Y-Co-Cu compound Y<sub>6</sub>CoCu<sub>5</sub> (No. 12), Au substitutional on Cu (site 2 of 3), 1-in-10 replacement by PBEsol -> mean density of states in a window of roughly ±0.4 eV centred on E<sub>F</sub> 0.712 states/eV per atom
Ga<sub>8</sub>Te<sub>4</sub>SeS<sub>3</sub> (No. 6), neutral Ga vacancy (site 7 of 8), 32-atom supercell, referenced to the pure elements by r²SCAN+D4+SOC (remark: doubtful: it includes the strain energy of another functional's geometry) -> E<sub>form</sub> 2.03 eV
SrMgSn (Pnma), (001) surface, 13.1 Å film by PBEsol+D3(BJ) (remark: doubtful: the gap is so narrow that the bands may be crossed or inverted) -> calculated electronic band gap 0.14 eV
titanium tantalum copper germanide TiTaCu<sub>2</sub>Ge<sub>4</sub> (No. 99), neutral Ge vacancy (next to 4 Ge, 2 Ta and 2 Ti), 32-atom supercell, referenced to the pure elements by LDA (remark: doubtful: it includes the strain energy of another functional's geometry) -> E<sub>form</sub> 1.53 eV
La-Ru-Fe compound La<sub>2</sub>Ru<sub>3</sub>Fe (No. 166), neutral La-on-Fe antisite, supercell of 24 atoms by PBEsol -> average displacement of first-nearest-neighbor atoms away from the defect site 0.113 Å, largest atomic shift in the host crystal 0.116 Å
Mg2AuZn3 (R-3m), Cd substituting for Mg, 1 in 8 by PBEsol -> substitution energy E<sub>sub</sub> 0.47 eV
barium calcium bismuth oxide Ba<sub>2</sub>CaBiO<sub>6</sub> (No. 148), (11-20)-oriented surface, film 12.3 angstroms in thickness by HSE06 (remark: doubtful: it includes the strain energy of another functional's geometry) -> E<sub>surf</sub> 0.77 J/m²
Li<sub>4</sub>Nb<sub>4</sub>SO<sub>7</sub> (No. 8) by r²SCAN -> V/N 10.4 A^3/atom
V2MoMn (F-43m), (110) surface, 6.2 Å film by HSE06 -> WF 4.76 eV
Au2InSn3 (P-6m2), Zn substituting for Sn (site 4 of 4), 1 in 18 by r²SCAN (remark: doubtful) -> mean density of states in a window of roughly ±0.4 eV centred on E<sub>F</sub> 0.440 states/eV per atom
ordered ScSe<sub>0.25</sub>S<sub>0.75</sub> (No. 194), neutral S vacancy (site 2 of 2), 48-atom supercell, referenced to the pure elements by HSE06 (remark: doubtful: it includes the strain energy of another functional's geometry) -> E<sub>form</sub> 4.41 eV
HfTa2Nb2C5 (R-3m), Ti substituting for Ta, 1 in 8 by PBEsol -> mean density of states in a window of roughly ±0.4 eV centred on E<sub>F</sub> 0.297 states/eV per atom
MgI<sub>2</sub> (magnesium iodide) (No. 156), freestanding sheet, 4 ML by optB86b-vdW -> effective mass of electrons 0.40 mₑ
pseudobrookite Ga<sub>2</sub>TiO<sub>5</sub> by r²SCAN -> V/N 11.2 A^3/atom
Ta-W-Co compound TaWCo<sub>4</sub> (No. 186) by PET-OMat-S (machine-learned potential) -> Hill shear modulus 100.8 GPa, isotropic Young's modulus in the Voigt–Reuss–Hill (VRH) scheme 263.5 GPa, stiffness matrix element C11 394.6 GPa, stiffness matrix element C12 151.3 GPa, stiffness matrix element C13 143.7 GPa, stiffness matrix element C33 373.7 GPa
B5PAs3Sb (R3m), neutral B-on-As antisite (site 3 of 3), 40-atom cell by PBEsol -> calculated widest band gap in the vicinity of the Fermi level 0.390 eV, calculated energy separation between the highest filled and lowest empty states 0.000 eV